At the PET-OMat-S (machine-learned potential) level, C₂CdHgS₆ (R3̄) shows a ΔEf of 0.15 eV per atom.
According to GGA-PBEsol, CoOSrTe (Cmcm) has a ΔEf of -1.08 eV per atom.
According to GGA-PBEsol, Li2Sn2C3 (R3m) has a ΔEf of 0.87 eV per atom.
According to GGA-PBEsol, Ga₂InLaS₆ (P4/mmm) has a ΔEf of -0.67 eV per atom.